r2SCAN meta-GGA gives La at Hf's lattice site in an m-HfO$_{2}$(010) stack between TiN(001) electrodes, excess O 7.5 nm⁻² (interface 1, m-HfO$_{2}$ side, 5.7 Å from the electrode's surface plane, site bonded to 7 O, 9.4×10¹³ /cm²) (remark: one site in one model; not checked against measurements) a defect formation energy (DFE) at the electrode's E$_{F}$, w.r.t. La(dhcp) and Hf(hcp) of 2.22 eV.